Cu3Ti2W in P3m1, #156, at 15 GPa by PBEsol → calculated bandgap 0.00 eV
Rb2PtC2 in P-3m1 by GW (G₀W₀@PBEsol) → calculated bandgap 1.57 eV
WTaFe2 in Fm-3m by PBEsol → calculated bandgap 0.00 eV
Ta3NbSe10 in Pm by PBEsol → calculated bandgap 0.00 eV